Simulation summary

## Rb2ZnH4 (space group I4/mmm)
AM05 results
electron effective mass m*: 0.33 m₀

## Ge2As2S5 (space group P-3m1)
r²SCAN+rVV10 results
electron effective mass m*: 0.19 m₀

## SrMgO2 (space group P4/mmm)
MS-B86bl results
electron effective mass m*: 0.28 m₀

## Rb3MoO3F3 (space group R3)
PBEsol results
electron effective mass m*: 2.66 m₀

## Al2GeO5 (space group Cmcm)
PBEsol+U results
electron effective mass m*: 0.43 m₀

## HfAs2O6F2 (space group P-3m1)
rVV10 results
electron effective mass m*: 0.49 m₀

## AgCd2AlTe4 (space group I-42m)
r²SCAN+D3(BJ)-ATM results
electron effective mass m*: 0.12 m₀

## CoIrSb2Te2 (space group P2_1)
LDA+U results
remark: doubtful: the gap is so narrow that the bands may be inverted
electron effective mass m*: 0.75 m₀

## BaAuF5 (space group P-1)
PBEsol results
remark: doubtful
electron effective mass m*: 2.12 m₀

## SrSnF6 (space group R-3m)
r²SCAN+rVV10 results
electron effective mass m*: 0.58 m₀

## ordered Mg0.6Zn0.4Se (space group C2/m)
r²SCAN results
electron effective mass m*: 0.28 m₀

## SrSiP2 (space group I-42d)
HSE06 results
electron effective mass m*: 0.53 m₀

## LiBS2 (lithium metathioborate) (space group I-42d)
vdW-DF2 results
electron effective mass m*: 0.45 m₀

## AgAlGeS4 (space group I-4)
r²SCAN+D3(BJ) results
electron effective mass m*: 0.31 m₀

## Rb2PbSe2O8 (space group R-3m)
WC results
electron effective mass m*: 0.59 m₀

## TlScCdF6 (space group P312)
LDA results
remark: doubtful: it relaxed to a cell whose proportions differ from the given one's by over 8%
electron effective mass m*: 0.69 m₀

## K2CaH3F (space group Immm)
mBJ results
electron effective mass m*: 1.16 m₀

## AgIn2BiI6 (space group R3)
AM05 results
electron effective mass m*: 0.44 m₀

## Ca5Bi2O2 (space group P4/mmm)
r²SCAN results
electron effective mass m*: 0.21 m₀

## Ba2Bi2O2Te2S (space group C2/m)
MS0 results
remark: doubtful
electron effective mass m*: 0.27 m₀

## BaSrSe2O8 (space group P-3m1)
r²SCAN+D3(BJ)-ATM results
electron effective mass m*: 0.53 m₀

## NaAlP2S6 (space group C2)
r²SCAN+D3(BJ) results
electron effective mass m*: 0.61 m₀

## Cu2InGaO4 (space group C2/m)
PBEsol results
electron effective mass m*: 0.46 m₀

## ordered Mg0.5Zn0.5Se (space group I-42d)
BEEF-vdW results
electron effective mass m*: 0.16 m₀

## LiMgHgP (space group F-43m)
r²SCAN results
electron effective mass m*: 0.15 m₀

## K2Mg2PSb (space group P4mm)
TASK results
electron effective mass m*: 0.46 m₀

## Pb3Cd2S2Se3 (space group R3m)
r²SCAN+rVV10 results
electron effective mass m*: 0.21 m₀

## Zn4CdS5 (space group I-4m2)
TASK results
electron effective mass m*: 0.24 m₀

## CsAuCl6 (space group R-3)
r²SCAN results
remark: doubtful
electron effective mass m*: 3.12 m₀

## In2BP3 (space group I-4m2)
LAK results
remark: doubtful
electron effective mass m*: 0.21 m₀

## MgBeZnTe3 (space group P3m1)
HSE12s results
remark: doubtful
electron effective mass m*: 0.40 m₀

## ordered Mg0.5Cd0.5O (space group I-42d)
r²SCAN results
electron effective mass m*: 0.27 m₀